DFT results

As2Pd7Te2Zn (No. 139), neutral palladium monovacancy (V_{Pd}) (6-fold site), 24-atom cell, chemical potentials of the pure elements / PET-OMat-S (machine-learned potential) / defect formation energy 1.5 eV
ordered Zr0.75Ti0.25Pd3 (No. 164) / v2-sregTM / near-Fermi-level density of states (DOS, window half-width ≈ 0.4 eV) 0.275 states/eV per atom
(100)-oriented CrCuO3SSr2 surface (No. 129), 3.9 Å slab / DFT (PBEsol) / surface energy 0.9 J m⁻²
(11-20)-oriented LaO6PbSb surface (No. 149), 5.5 Å slab / DFT (PBEsol) / ionization potential (IP) 6.8 eV
Mn2GeBr6 (C2/m), sheet, 1 layer / r²SCAN+rVV10 / theoretical electronic band gap 2.8 eV
Ni6TaV2Zn3 (No. 65) / PET-OMat-S (machine-learned potential) / G_VRH 73.48 GPa / E_Hill 193.3 GPa / highest Γ-point phonon frequency of the simulation cell 275.2 1/cm / E_mix (ref. VNi2Zn and TaNi2Zn, both P4/mmm) -8.308 meV/atom / Hill-averaged Poisson ratio 0.316 / longitudinal acoustic velocity (polycrystalline average) 5.418 km s⁻¹
RuTa3 (No. 223) / N12-SX / near-Fermi-level density of states (DOS, window half-width ≈ 0.4 eV) 0.430 states/eV per atom
BaCu$_{2}$O$_{2}$ (I4$_{1}$/amd, No. 141), B replacing Cu, 1 in 12 / PET-OMat-S (machine-learned potential) / ΔE_sub -0.6 eV
AgAuMg2 (No. 225) / TM (remark: doubtful: it includes the strain energy of another functional's geometry) / ΔH_f -0.4 eV/atom
RbCl2F (P4/mmm) / r2SCAN meta-GGA / atomic volume 27 Å³ per atom
ordered Rb1.5Na0.5AuSb (No. 6) / PET-OMat-S+D3(BJ) (machine-learned potential) / atomic volume 34 Å³ per atom
CdPo (No. 216), neutral cadmium self-interstitial (Cd_{i}), Cd-rich limit, 32-atom supercell / r²SCAN+rVV10 / defect formation energy 1.6 eV
IrV9 (No. 12) / HSE06 hybrid DFT (remark: doubtful: it includes the strain energy of another functional's geometry) / ΔH_f -0.3 eV/atom
(100)-oriented Ni7Si3 surface (No. 12), 17.9 Å slab / r2SCAN meta-GGA / surface energy 2.1 J m⁻²
GeSi3TaW (No. 99), zirconium-for-tungsten substitution (Zr_{W}), 1 in every 4 substituted / HSE06 hybrid DFT / near-Fermi-level density of states (DOS, window half-width ≈ 0.4 eV) 0.218 states/eV per atom
CoO6RuSr (No. 149), neutral ruthenium self-interstitial (Ru_{i}), 27-atom cell, chemical potentials of the pure elements / DFT (PBEsol) / defect formation energy -1.0 eV
Ge2MgO6Sn (No. 146), free-standing 2D crystal, layer count 3 / HSE06 hybrid DFT (remark: doubtful) / ionization potential (IP) 6.5 eV
BaGe2La (No. 63) / r2SCAN meta-GGA / near-Fermi-level density of states (DOS, window half-width ≈ 0.4 eV) 0.649 states/eV per atom
Pd3AgZn (C2/m), neutral C interstitial, 30-atom cell / DFT-LDA / near-Fermi-level density of states (DOS, window half-width ≈ 0.4 eV) 0.424 states/eV per atom
AgIn5 (No. 140), lead-for-indium substitution (Pb_{In}) (9-fold site), 1 in every 20 substituted / SevenNet-l3i5 (machine-learned potential) / ΔE_sub 0.1 eV
Al3Co2 (No. 139) / DFT (PBEsol) / lattice parameter along the a axis 2.933 Å / c lattice constant 14.07 Å / volumetric mass density 5.455 g/cm^3 / average distance from each atom to its closest neighbor 2.434 Å / smallest interatomic separation 2.413 Å
Ag2CdSSe3Si (No. 8), antimony-for-cadmium substitution (Sb_{Cd}), 1 in every 4 substituted / r2SCAN meta-GGA (remark: doubtful) / theoretical largest gap near E_F 0.464 eV
Hg8Zn4Se6Te3S3 (Cm) / PET-MAD-S 1.6 (machine-learned potential) / ΔH_f -0.4 eV/atom
(11-20)-oriented Cs2F6Fe surface (No. 164), 6.1 Å slab / HSE06 hybrid DFT / magnetization M 0.4 Bohr magnetons per atom